Simulation summary

crystal, case, functional, remark, energy of the initial state relative to the neutral passivated site alone and HCl in the gas [eV], reaction energy from separated reactants to separated products [eV]
DB_Si (Ge2O back-bond configuration) near the Si0.75Ge0.25(001)/SiO2/HfO2 interface (Si0.75Ge0.25 at the in-plane lattice constant of Si), "0.4 Å into the Si0.75Ge0.25 from interface 4, the lower (001) face of Si0.75Ge0.25 against SiO2, total charge 0, reaction: among the atoms of Si-H + HCl, a step that breaks Si-H, O-H and Hf-Cl and forms Si-Cl and H-H", r2SCAN+rVV10, one path at one site in one model; not checked against measurements, -1.94, -1.09